At the HSE06 + SOC level, holes in ScIrGe in Pnma shows a largest ratio of power factor to scattering time at 300 K of 7.8 ×10¹⁰ W/(m K² s), a largest ratio of power factor to scattering time at 600 K of 19 ×10¹⁰ W/(m K² s) and a largest ratio of power factor to scattering time at 900 K of 23 ×10¹⁰ W/(m K² s).

According to r²SCAN and HSE06, Cr4MgMnSe8 in F-43m has an ω_LO,max of 312 cm⁻¹.

At the r²SCAN+rVV10 and r²SCAN level, Bi2SSe2 in R3m shows a maximum TSM electromechanical coupling k² of 0.7 %, a maximum effective transverse piezoelectric stress constant of a clamped thin film of 0.38 C m⁻² and a highest piezoelectric harvester figure of merit of 0.2 GPa.

At the r²SCAN + SOC level, free carriers (electrons) in B2MgO6Sr2 in R-3m shows a largest ratio of power factor to scattering time at 300 K of 3.2 ×10¹⁰ W/(m K² s), a largest ratio of power factor to scattering time at 600 K of 8.9 ×10¹⁰ W/(m K² s) and a largest ratio of power factor to scattering time at 900 K of 16 ×10¹⁰ W/(m K² s).

At the r²SCAN+U level, CrO6TbTe in P-31c (for T = 600 K) shows a median mean free path of heat-carrying phonons of 20 nm, a median v_g of heat-carrying phonons of 2.9 km s⁻¹ and a median relaxation time τ of the heat carriers of 6.9 ps.

According to r²SCAN, PrZnSbO in P4/nmm (at 600 K) has a lattice thermal conductivity κ_L of 1.7 W m-1 K-1, a k_L (no isotope scattering) of 1.7 W m-1 K-1, a lattice thermal conductivity of a polycrystal with 100 nm grains of 1.4 W m-1 K-1, a phononic thermal diffusivity of 0.90 mm²/s, a ρc_v of 1.91 MJ/(m³ K) and an anharmonic phonon line width in % of frequency (heat-capacity-weighted average) of 5.6.

At the r²SCAN + SOC level, holes in LaOBr in P4/nmm shows a largest ratio of power factor to scattering time at 300 K of 13 ×10¹⁰ W/(m K² s), a largest ratio of power factor to scattering time at 600 K of 32 ×10¹⁰ W/(m K² s) and a largest ratio of power factor to scattering time at 900 K of 47 ×10¹⁰ W/(m K² s).

At the r²SCAN + SOC level, holes in LiSbS2 in C2/c (remark: The undoped crystal's own electrons and holes change the coefficient by 10 μV/K or more up to 10¹⁸ per cm³ at 600 K and up to 10¹⁹ at 900 K, and the second set's often at heavier doping and lower temperature too. Those values hang on the gap, and on giving electrons and holes the same relaxation time. r2SCAN usually makes a gap too narrow. HSE06 gives these bands a gap of 0.92 eV) shows a largest ratio of power factor to scattering time at 300 K of 2.5 ×10¹⁰ W/(m K² s), a largest ratio of power factor to scattering time at 600 K of 7.7 ×10¹⁰ W/(m K² s) and a largest ratio of power factor to scattering time at 900 K of 19 ×10¹⁰ W/(m K² s).